DFT-r2SCAN run on ScNi2In [P63/mmc, #194] finished: unscreened intraband plasma energy = 4.48 eV, lowest of the three principal unscreened plasma energies = 4.16 eV, ħω of the lowest plasmon = 12.98 eV, plasmonic quality factor −ε_1/ε_2 at 633 nm = 0.33, fraction of incident sunlight absorbed by an opaque specimen = 41 %, VLT (10 nm film) = 40 %
r²SCAN+rVV10 run on Rb2USb2S6 [C2/m, #12] finished: magnetic moment = 0.00 μB/atom
DFT-r2SCAN run on V5W2Cr2 [P-1, #2] (remark: metallic, and in good metals electrons carry most of the heat) finished: B/G ratio = 2.30, longitudinal sound velocity = 5.24 km s⁻¹, shear-wave speed c_s = 2.75 km s⁻¹, Debye-averaged speed of sound = 3.07 km s⁻¹, Debye temp. = 383 K, theoretical minimum κ_L = 1.0 W/m·K
r²SCAN+rVV10 run on Sc2HfTe4 [C2/m, #12] finished: average QTAIM atomic volume of Sc = 12.0 Å3, average QTAIM atomic volume of Hf = 16.2 Å3, average QTAIM atomic volume of Te = 38.6 Å3
DFT-r2SCAN run on Ca2Pt4AgSi3 [P-4m2] finished: ratio of absorption cross-section to particle volume for a small sphere suspended in water at wavelengths of 400 to 700 nm = 25 μm²/μm³, ratio of absorption cross-section to particle volume for a small sphere suspended in water at wavelengths of 700 to 1350 nm = 6.0 μm²/μm³
DFT-r2SCAN run on Hf4SbAsP2 [P-6m2] finished: intraband plasma frequency = 2.59 eV, RMS Fermi velocity = 4.94 ×10⁵ m/s, resistivity–mean free path product (ρλ) = 39.6 ×10⁻¹⁶ Ω m², ω_p,min = 1.88 eV, maximum plasma frequency = 2.88 eV, figure of merit ρλ along the optimal transport axis = 32.7 ×10⁻¹⁶ Ω m²
r²SCAN shifted to the HSE06 gap + spin-orbit coupling run on Cs3BiSb2O6 [P-3m1, #164] finished: calculated blueshift of the absorption onset from the bandgap = 0.07 eV, photon energy hν at the 10 per micron onset of direct absorption = 3.06 eV, direct contribution to the absorption coefficient at 589 nm = 2.5 per μm, ideal solar conversion efficiency of a 0.5 micron thick PV cell without phonon-assisted absorption = 25.6 %
r²SCAN+rVV10 run on C20H14F2 [P21/c, #14] finished: m_h* (3° from c) = 1.1 m₀, m*_h,b = 2.1 m₀, hole effective mass m_h* at 3° from the (100) normal = 8.0 m₀
DFT-r2SCAN run on Y4TaN5 [I4] finished: ratio of absorption cross-section to particle volume for a small sphere suspended in water at wavelengths of 400 to 700 nm = 19 μm²/μm³, ratio of absorption cross-section to particle volume for a small sphere suspended in water at wavelengths of 700 to 1350 nm = 23 μm²/μm³
r²SCAN shifted to the HSE06 gap run on Ca6N3H2Br [P-3m1, #164] finished: ordinary refractive index at 589 nm = 2.23, c-axis refractive index at 589 nm = 2.31
DFT-r2SCAN run on Ca2Cu3AuSn4 [P-4m2, #115] finished: Ca-site V_zz = 0.77 ×10²¹ V/m², Ca quadrupolar asymmetry parameter η_Q = 0.10, size of the Ca NMR quadrupolar coupling C_Q = 0.755 MHz, highest NQR transition frequency for Ca = 0.162 MHz
r²SCAN+rVV10 run on Cs3CuHf2Te10 [P-1, #2] finished: cell volume per atom = 37.4 Å³ per atom